DFT results

With N12, we obtain for Sr_Cs in Cs2Li2HfSe4 (space group C222) (1 of 8 replaced) (remark: doubtful: it includes the strain energy of another functional's geometry) an energy of substitution of 1.27 eV. With DFT-r2SCAN, we obtain for v_V^0 (next to 6 O) in MgV3O4F4 (space group Pm) (24-atom supercell) a M_tot per cell of 5 μB and a maximum site-projected spin moment of 1.518 μB. With DFT-PBEsol, we obtain for AgInHfS3 (space group Cmcm) (remark: without LO-TO splitting) a highest Γ-point phonon frequency of 378 cm^-1. With DFT-HSE06, we obtain for Hf3Co2Zn3 (10-10) (space group P-62m) (thickness t = 17.4 Å) a calculated bandgap of 0.00 eV. Calculations on the (100) surface of Cs2IrClBr5 (space group I4mm) (11.0 Å film) with BEEF-vdW (remark: doubtful: it includes the strain energy of another functional's geometry) yield a surface energy of 0.17 J m⁻². Calculations on Bi substituting for Sn in a sheet of HfSn2S6 (1 in 8) with sX-LDA yield a calculated max. energy gap near EF of 0.693 eV and a maximum site-projected spin moment of 0.099 μB. With DFT-HSE06, we obtain for ZrNi2Si2 (100) (space group P4/nmm) (thickness t = 3.8 Å) (remark: doubtful: it includes the strain energy of another functional's geometry) a surface energy of 1.98 J m⁻². Calculations on Ta3TiMo5 (space group Cm) with PET-OMat-S (machine-learned potential) yield a volume per atom of 16.6 Å³ per atom.